Simulation summary

When cubic potassium hexabromorhenate (+2% equibiaxial strain in (111), other strain components zero) is calculated with optB86b-vdW (remark: not the ground state), the largest spin moment on one atom is 2.352 μB.